| crystal | symmetry | case | functional | remark | result | lab value |
|---|---|---|---|---|---|---|
| In2GaAl3N6 | P3m1 | - | PBEsol | - | lowest optical phonon frequency at Γ (imaginary shown as negative) 58.45 cm^-1 | - |
| V5Pt | C2/m | - | r²SCAN | - | density of states N(E) averaged over approximately EF ± 0.2 eV 0.700 states/eV per atom | - |
| PdTl2Br6 | Fm-3m | - | r²SCAN+SOC | - | E_form -0.7 eV/atom | - |
| Hf2ZrTi3N6 | C2/m | ε_[100] = +1.6%, uniaxial | PBEsol | - | density of states N(E) averaged over approximately EF ± 0.4 eV 0.384 states/eV per atom; strain energy Es 3.166 meV atom⁻¹; applied uniaxial stress (σ > 0 for tension) 6.091 GPa | - |
| La3ScO6 | R-3 | - | LDA | doubtful: it includes the strain energy of another functional's geometry | E_form -3.7 eV/atom | - |
| Ga2Al2As3Sb | Fmm2 | - | GFN1-xTB (tight binding) | - | volume per atom 24 Å³/atom | - |
| FeNi2Te4 | C2/m | - | HSE06 | - | volume per atom 20 Å³/atom | - |
| ZnCrF6 | R-3 | +2.4% uniaxial strain along [0001] | GAM | - | highest spin magnetic moment among all atomic sites 2.165 Bohr magnetons; strain energy Es 1.427 meV atom⁻¹; applied uniaxial stress (σ > 0 for tension) 1.494 GPa | - |
| VHfCN | I41md | - | r²SCAN | - | volume per atom 11 Å³/atom | - |
| Sr2PtAl | R3m | - | r²SCAN | - | E_form -0.7 eV/atom | - |
| ThCr2Si2-type SrCo2Si2 | I4/mmm | +1% (001) biaxial strain, out-of-plane dimension fixed | MACE-MPA-0 (machine-learned potential) | - | strain energy Es 2.123 meV atom⁻¹; average in-plane stress (tensile positive) 1.982 GPa | - |
| GaAl6As5Sb2 | R3m | - | HSE06 | - | theoretical band gap 1.0 eV | - |
| Cd2Zn3S2Te3 | R3m | at a pressure of 1.5 GPa | Stillinger-Weber (force field) | without LO-TO splitting | maximum zone-center phonon frequency (no LO-TO splitting) 424 cm^-1 | - |
| RuNiCu4 | P4/mmm | - | HSE06 | - | theoretical band gap 0.0 eV | - |
| CaPbC4N4S4 | C2 | - | HSE06 | - | theoretical direct band gap 3.916 eV | - |
| Ag3PS4 | P-43m | +1.5% (111) biaxial strain, out-of-plane dimension fixed | PET-MAD-S 1.6 (machine-learned potential) | - | strain energy Es 3.559 meV atom⁻¹; average in-plane stress (tensile positive) 1.689 GPa | - |
| Hf3NbGa2N2 | P3m1 | - | PBEsol | - | E_form -1.1 eV/atom | - |
| Ca2ZrTiN4 | P4mm | - | TASK | doubtful | effective mass of electrons 0.39 mₑ | - |
| SnPbGe2Si8 | P1 | +1.2% biaxial strain in the (010) plane | MN15 | - | theoretical band gap 1.7 eV | - |
| Na2Ti2O5 | C2/m | - | RPA@r²SCAN | - | E_form -2.8 eV/atom | Na2Ti2O5 (phase not stated): formation enthalpy -2539.7 kJ/mol (298 K) |
| B4Al2N3P3 | C222 | - | HSE06 | - | theoretical band gap 0.2 eV | - |
| CaNiGeSi2 | I4mm | - | r²SCAN | without LO-TO splitting | maximum zone-center phonon frequency (no LO-TO splitting) 351 cm^-1 | - |
| wolframite-type MgWO4 | P2/c | +1.6% (001) biaxial strain, out-of-plane dimension fixed | r²SCAN+rVV10 | - | strain energy Es 5.642 meV atom⁻¹; average in-plane stress (tensile positive) 5.003 GPa | - |
| V6SiAs | Pm-3 | - | LAK | - | density of states N(E) averaged over approximately EF ± 0.2 eV 1.015 states/eV per atom | - |
| In4AlAs4Sb | R3m | +0.75% shear deformation between [1-100] and [11-20] | LDA | - | strain energy Es 0.145 meV atom⁻¹; shear stress 0.231 GPa | - |
| MgPt2Si2 | C2/m | - | PET-OMAD-S (machine-learned potential) | - | K0 136 GPa | - |
| Sn2CuIn | P4/mmm | - | vdW-DF-cx | - | E_form 0.2 eV/atom | - |
| ordered Zr0.5Ti1.5N | Imma | - | HSE06 | - | theoretical band gap 0.0 eV | - |
| KCdSbBr5Cl | P1 | - | r²SCAN | - | E_form -1.3 eV/atom | - |
| YNb2Ge2 | I4/mmm | - | rSCAN | - | density of states N(E) averaged over approximately EF ± 0.2 eV 0.282 states/eV per atom | - |
| Ti3AlC2N2 | P3m1 | - | r²SCAN | - | phonon-limited basal-plane resistivity at 300 K 36.61 uOhm cm; ρc (phonon-limited, 300 K) 20.36 uOhm cm; electron-phonon coupling parameter 0.302; electronic mean free path at T = 300 K 7.187 nm | - |
| MgTlSbCl6 | P312 | - | LDA | - | theoretical band gap 3.0 eV | - |